Computed values

* Cu3Al in Pmmn, free-standing [010] nanowire (d = 0.6 nm), 12-atom periodic unit of composition Al3Cu9, a shorter than b: r²SCAN bond deficit of the ideal cut normalised to the bulk bond count (r_cut = 3.08 Å) 39 %, fraction of undercoordinated atoms in the ideal bulk-cut structure 100 %
* vacant O site near the interface of orthorhombic-phase Hf0.5Zr0.5O2(100) on amorphous Al2O3, o-Hf0.5Zr0.5O2, 5.8 Å from interface 2, 2×Hf + 1×Zr coordination: HISS (remark: one site in one model; shallow levels aren't counted) thermodynamically stable charge state at EF = E_VBM of orthorhombic Hf0.5Zr0.5O2 2 e, stable charge state (EF at CBM of orthorhombic Hf0.5Zr0.5O2) 0.00 e
* gas-phase reaction Rh(hfac)(CO)2 + Si2H6 → Rh(SiH3)2(hfac)(CO)2, hfac: hexafluoroacetylacetonate: ωB97X-D3(BJ) ΔS_rxn at 298 K and 1 bar -165.1 J/(mol K), zero-point vibrational energy contribution to the heat of reaction 5.2 kJ mol⁻¹
* zincite (ZnO), Va_Zn–Ag_Zn complex, charge -2, spin 1/2, about Cs symmetry, nucleus: Zn with 4 O at 1.89 to 2.00 Å, 2.96 Å from the atom with the most spin, mean of 2 alike: PBEsol on HSE06 geometries (remark: the isotropic part lacks core polarization) ⁶⁷Zn isotropic hyperfine interaction A_iso -3.33 MHz, axial hyperfine parameter b(⁶⁷Zn) (where A∥ = a + 2b) 0.66 MHz
* Br-covered Si(111) at 15.6 Br atoms/nm², starting from the clean (2×2) reconstruction with adatoms and rest atoms, surface unit cell of 1.53 nm²: RPBE//r2SCAN+rVV10 (remark: a rebuilt layer, which a real surface needn't reach; r2SCAN+rVV10 missed its lab check on level shifts) surface-modification-induced change in vacuum level relative to the electrostatic potential at the slab center 0.89 eV
* an extra O atom in amorphous ZrB2, mean over cells, most stable site half filled in equilibrium with ideal triplet O2 gas: RPBE on rescaled r2SCAN geometries (remark: not checked against measurements; a most stable site has a host atom moved to another place, and a lower one may have been missed; a cell of the glass isn't fully settled; a learned potential made the glass) log10 of the gas pressure in bar at 25 °C -104.2, log10 of the gas pressure in bar at 100 °C -81.3, log10 of the gas pressure in bar at 400 °C -40.9
* α-cristobalite SiO2(101) with 4.9 single silanols per nm², reaction OH* + phenol → OPh* + H2O (surface group's replacement), 1.63 nm² cell: r2SCAN+rVV10 TS bond length of the new H-O bond 1.14 Å, TS bond length of the new Si-O bond 1.96 Å, TS bond length of the scissile O-H bond 1.27 Å, TS bond length of the scissile Si-O bond 1.75 Å, lower bound on the imaginary frequency of the transition state 889 cm^-1
* gaseous dichlorodimethylsilane (SiMe2Cl2), Si atom (bonded to 2 C and 2 Cl), isolated gas-phase molecule: all-electron r2SCAN ΔSCF on r2SCAN+rVV10 geometries XPS chemical shift of Si 2p3/2 vs. Si bonded to 4 H in SiH4(g) 0.82 eV
* NH2-covered Ir(100), 1.19 nm² surface supercell: optB88-vdW//rev-vdW-DF2 ΔEf per adsorbate at 0.8 nm^-2 vs. NH3(g) and H2(g), mean -1.08 eV, ΔEf per adsorbate at 3.4 nm^-2 vs. NH3(g) and H2(g), mean -1.03 eV, ΔEf per adsorbate at 5.0 nm^-2 vs. NH3(g) and H2(g), mean -0.94 eV, ΔEf per adsorbate at 6.7 nm^-2 vs. NH3(g) and H2(g), mean -0.88 eV, ΔEf per adsorbate at 7.6 nm^-2 vs. NH3(g) and H2(g), mean -0.74 eV, ΔEf per adsorbate at 8.4 nm^-2 vs. NH3(g) and H2(g), mean -0.63 eV
* diffusion of the pair of substitutional As and a vacancy on Si sites along the coincidence interface of tetragonal MoSi2(110) with Si-terminated 3C-SiC(111), 4:9 lattice match, 0.1° rotation, strains of -2% and -2.3% in SiC: r²SCAN (remark: this method missed its lab check; an idealized interface) defect segregation energy with respect to bulk MoSi2 (negative = bound) -1.01 eV
* amorphous-phase GeSe2, one CO2 molecule, at the bottleneck of one simulation cell, centered 2.28 Å from the nearest atom of the unperturbed glass, shortest guest–host contact O···Se 3.00 Å: transition-state theory on r2SCAN+rVV10 (remark: not checked against measurements; a learned potential made the glass; may hold only below about 10^5 Pa; uncertain by an order of magnitude or more; a real film may be far more permeable) log₁₀ gas permeability in mol·m/(m²·s·Pa), that cell, dilute limit, 25 °C -23.0
* Ti(CH3)Cl3* → Ti(CH2)Cl3* + H* on Cl-precovered, Al-terminated Al3Ti(110) (10.0 Cl/nm²), 1.4 nm² surface supercell: RPBE//rev-vdW-DF2 (remark: the surface itself rearranges; an adsorbed state may be short-lived; the layer has a lower arrangement that the search missed; the layer rearranges into a higher form than its reference, and a lower one may exist; may include a further rebuilding of the surface; a lower path may have been missed; the reactant is unbound in this method, so this means little) forward barrier Ea,fwd, referenced to the adsorbed reactant 2.96 eV
* zinc-blende GaAs in F-43m, Se on As's site next to Sn on Ga's site, charge 0, atom: As with 3 Ga at 2.42 to 2.44 Å and 1 Sn at 2.68 Å, 2.7 Å from the defect: r2SCAN ΔSCF (remark: such values missed their lab check; one k-point can split like atoms by about 0.3 eV) binding-energy shift of the As 3d photoemission peak from its position in the defect-free material -0.22 eV, As 3d initial-state CLS vs. defect-free bulk -0.15 eV, final-state term of the As 3d CLS (referenced to the defect-free bulk) -0.07 eV
* the aqueous conversion of [Hf(H2P2O7)(OH)2(H2O)4] (capped trigonal prismatic, singlet, ligand bound by 1 phosphoryl O, protonated at phosphoryl O ×2) to [Hf(HP2O7)(OH)(H2O)3] (pentagonal bipyramidal, singlet, ligand bound by 3 phosphoryl O, protonated at phosphoryl O), balanced by liquid water; ligand, in any protonation state: pyrophosphate: PBE0-D3(BJ)/SMD//B3LYP-D4 with no outer waters (remark: not checked against measurements) standard-state Gibbs free energy change (25 °C) -12.1 kJ mol⁻¹
* polar orthorhombic (Pca21) ZrO2 with Ge on 3.12% of the cation sites and Ti on 3.12% of the cation sites, no applied stress, one SQS realization with cell contents Zr30GeTiO64: r2SCAN+rVV10 mean bond length around Ti 1.989 Å
* amorphous ternary oxide containing gallium and zinc in a mole ratio of 2 to 1, Ga atom (with a share of the trapped electrons; neighbours O at 1.88, 1.99, 2.09 and 2.12 Å; nearest metal Ga at 2.52 Å; 2.5 Å from the defect) at interstitial H (charge -1; as a hydroxyl; nearest metals Ga at 2.4 Å, Ga at 2.5 Å, Ga at 2.6 Å, Ga at 2.8 Å and Zn at 3.0 Å): r²SCAN (remark: not checked against measurements; a learned potential made the glass; metals trap two of the electrons; includes a lasting rearrangement of the glass; without the cell's charged background, about 0.2 eV higher per unit of positive charge; with the core hole its sign may differ) initial-state contribution to the Ga 1s binding energy shift from the average over Ga atoms in the defect-free film 0.09 eV, change in the atom's initial-state Ga 1s binding energy on introducing the defect 0.19 eV
* θ-Al2O3 in C2/m, H_i–Va_Al complex, charge 0, spin 1, on the Al site with 4 O at a mean 1.77 Å, about C1 symmetry, nucleus: Al with 6 O at 1.85 to 2.02 Å, 1.9 Å from the atom with the most spin, mean of 2 alike: HSE ²⁷Al nuclear quadrupole coupling constant (NQCC) 3.49 MHz, quadrupolar asymmetry parameter ηQ 0.29, N↑ − N↓ in the atom's Voronoi cell -0.005 electrons, Ns↑ − Ns↓ in the atom's PAW sphere -0.003 electrons, PAW-sphere p spin population of the atom -0.005 electrons, d-projected spin magnetization within the atom's PAW sphere -0.001 electrons
* reaction InF3(g) + Si2Cl6(g) → In(SiCl3)F2(g) + SiCl3F(g): r2SCAN-D4//ωB97X-D3(BJ) (remark: not checked against measurements) 298 K reaction enthalpy -145.1 kJ mol⁻¹
* BN in F-43m, Hf_i, in the lowest-energy configuration along its migration path: GGA-PBEsol (remark: not checked against measurements) lowest principal value of the elastic dipole tensor for q = +4, EF = E_VBM (positive = expansive) 58.5 eV, median eigenvalue of Pij for q = +4 and EF = Ev (positive = lattice expansion) 59.4 eV, maximum eigenvalue of the elastic dipole tensor Pij for q = +4 and EF = E_VBM (positive = expansive) 59.4 eV
* GaN(0001)-(2×2)-Ga_ad, clean surface, reaction NH2N(CH3)2(g) → NH2* + N(CH3)2* (dissociative adsorption; NH2 goes to the Ga rest atom and N(CH3)2 to the Ga adatom) at an adatom and the nearest rest atom (bare Ga and bare Ga), surface cell area 1.05 nm²: HSE06-D3(BJ)//r2SCAN+rVV10 (remark: r2SCAN+rVV10 missed its lab check on barriers) activation energy with respect to the adsorbed reactant 1.23 eV, ΔETS with reactants at infinite separation as reference -0.44 eV, reverse activation barrier Ea(rev) 3.15 eV
* Si0.5Ge0.5(100)-(2×1), with one Cl on each dimer atom, surface Si atom (bonded to Si and 2 Ge, and to C of the adsorbate; 2.0 Å below the adsorbate-free surface's top heavy atom) beside reacted AlMe3 (split into C2H6AlCl (with Cl from the slab, on Cl) and CH3 (on Si)), coverage 0.82 per nm²: r2SCAN on r2SCAN+rVV10 geometries (remark: one random arrangement of the alloy; other products may be lower) ground-state q_Bader(Si) 1.10 e, QTAIM charge of Si in the presence of the core hole, including the hole's charge -0.20 e
* Rh solute atom at a CSL interface of Cu(111) and Ru(0001), replacing one Cu atom 3.2 Å from the interface, one solute per 0.72 nm², 13:12 commensurate surface cells, twist angle 16.1°, in-plane strains of -2.7% and -2.7% in Ru: r²SCAN (remark: not checked against measurements; an idealized interface, with no sites tried inside the Ru) segregation energy ΔE_seg from a bulk Cu substitutional site (negative if bound) 0.07 eV
* amorphous In-Ga-Zn oxide (In:Ga:Zn = 2:1:3), Zn atom (bonded to 4 O at 1.87 to 2.30 Å), defect-free, quenched sample 5: HSE06 on r2SCAN geometries (remark: such values missed their lab check; a learned potential made the glass) ⁶⁷Zn NMR quadrupolar coupling parameter C_Q 38.2 MHz
* missing N atom near the interface of a Si3N4 film on Si(001), depth in a-Si3N4 = 0.3 Å, relative to interface 1: HISS (remark: one site in one model; shallow levels aren't counted; a nearby site is lower; a lower state of another sort isn't counted; the carrier is trapped on other atoms nearby; the defect moves or rebonds away from this site) stable charge state at the Si VBM 1 e, charge state of lowest formation energy at the Si conduction band minimum -1 e
* Al(CH3)Cl2 adsorbed on Al/Cu-terminated θ-CuAl2(101): rev-vdW-DF2 (remark: this method missed its lab check) E_ads (negative if bound) -1.41 eV, E_form using solid Al and CH4, HCl and H2 gases as references -2.94 eV
* TiB2 in P6/mmm, Os on B's site: optB86b-vdW on r2SCAN geometries (remark: not checked against measurements; may not be converged with the cell's size) dissolution energy of Os with elemental bulk Os and B as reference states 8.17 eV
* reaction Rh(CH2CHCHCH2)(Cp)* → Rh(CH2CHCCH2)(Cp)* + H* on Rh(211) precovered with 1.7 (Cp) per nm², 1.78 nm² surface supercell: r2SCAN+rVV10//rev-vdW-DF2 (remark: the same calculation in rev-vdW-DF2 missed its lab check on clean surfaces' barriers; the layer rearranges into a higher form than its reference, and a lower one may exist; the search may have missed a lower arrangement of the layer; the slab's lower magnetic state isn't used) forward barrier Ea,fwd, referenced to the adsorbed reactant 0.62 eV, TS energy vs. gas-phase reactant -2.71 eV
* reaction H2* → 2 H* on Mo(110) precovered with 1.7 PhMe per nm², 1.75 nm² surface supercell: rev-vdW-DF2 (remark: not checked against measurements; the search may have missed a lower arrangement of the layer) reaction energy with each species adsorbed separately -1.11 eV
* metathesis reaction SiH2I2 + SiCl(CH3)3 → SiHClI2 + SiH(CH3)3 in the gas phase: PBE0-D3(BJ)//ωB97X-D3(BJ) (remark: not checked against measurements) 298 K reaction enthalpy 26.4 kJ mol⁻¹
* Cl-covered Ge(001)-2×1, reaction SiH2Cl2(g) + Cl* → H* + SiHCl3(g) (exchange with a surface group; the two bonds swap partners) at a surface Sn atom next to Ge, 2.56 nm² cell: r2SCAN+rVV10 interatomic distance of the newly created H-Sn bond in the reaction product 1.70 Å
* adsorbate-free β-phase Ga2O3(010), ordered monolayer of the carboxylic acid C5H10O2 (R-COOH → RCOO* + H*, R = butyl, H* on a surface anion), coverage 2.91 molecules nm⁻², 2 per surface cell: rev-vdW-DF2 (remark: this kind of calculation missed its lab check) molecular layer thickness, taken as the vertical distance from the uncoated surface's top atom to the layer's top atom, H not counted 4.6 Å
* reaction Al(iPr-amd)(CH3)2* → Al(iPr-amd)(CH3)* + CH3* on Al/Ni-terminated NiAl(110), iPr-amd: N,N'-diisopropylacetamidinate: harmonic transition-state theory on rev-vdW-DF2 (remark: this method missed its lab check on barriers) base-10 logarithm of the reactive sticking coefficient at 300 °C -1.9